Computed values

[r2SCAN+rVV10] EtOH adsorbed on bare α-Al2O3(0001), coverage 0.73 per nm², intact: Q_Bader(adsorbate), net = 0.00 e, vacuum-level change caused by the adsorbate = -0.53 eV
[r2SCAN+rVV10] ClF3 adsorbed on chlorinated rutile TiO2(110), with 2.6 terminal Cl and 2.6 bridging Cl per nm², coverage 0.87 per nm², intact (remark: at best metastable, as a reacted form is lower in r2SCAN+rVV10): Q_Bader(adsorbate), net = -0.14 e, vacuum-level change caused by the adsorbate = -0.26 eV